Calculated properties

gas-phase dissociative ionization e⁻ + AsCl2(OiPr) → AsCl2 + OiPr⁺ (rearranged) + 2 e⁻
functional: CCSD(T)//ωB97X-D3(BJ)
remark: not checked against measurements
thermochemical threshold energy at 0 K: 9.05 eV

neutral loss of SiH3O on electron ionization of gaseous SnCl3(OSiH3) (products: SnCl3⁺ + SiH3O + 2 e⁻)
functional: CCSD(T)//ωB97X-D3(BJ)
remark: not checked against measurements
thermochemical threshold energy at 0 K: 12.63 eV

gas-phase ion-pair formation e⁻ + Me2S2 → SMe⁺ (rearranged) + SMe⁻ + e⁻, parent molecule: dimethyl disulfide
functional: B2GP-PLYP-D3(BJ)//ωB97X-D3(BJ)
remark: not checked against measurements
thermochemical threshold energy at 0 K: 8.82 eV

Cl⁻ production by DEA to gas-phase WF2Cl4 with WF2Cl3 as the neutral fragment
functional: CCSD(T)//ωB97X-D3(BJ)
remark: not checked against measurements; some of this molecule's thresholds have a large triples correction
thermochemical threshold energy at 0 K: -1.18 eV